CoAlCl$_{6}$, $\mathrm{Rh_{Co}}$ center in a sheet, 1 in 4 / r²SCAN+rVV10 / electron affinity: 5.46 eV